Task: estimate the r2SCAN result for CsSrH3 [Pm-3m] (-1% uniaxial strain along [001]).
Answer: lowest ω_opt(Γ) (< 0 if imaginary) 69.34 1/cm